{"compound": "K2Zn2W3O12", "space_group": "R3", "method": "r2SCAN meta-GGA", "theoretical E_g^dir [eV]": 4.62}
{"compound": "monoclinic CsAuCl₄", "space_group": "#15", "method": "HSE06 hybrid DFT", "theoretical E_g^dir [eV]": 3.09}
{"compound": "hexagonal RbLiLu₂O₄", "space_group": "#187", "method": "r²SCANh", "theoretical E_g^dir [eV]": 4.44, "density [g/cc]": 6.94, "energy above the convex hull of competing phases [meV per atom]": 65}
{"compound": "monoclinic Cs₅Sc₃Sb₂Te₁₀", "space_group": "#12", "method": "HSE06 hybrid DFT", "theoretical E_g^dir [eV]": 1.68}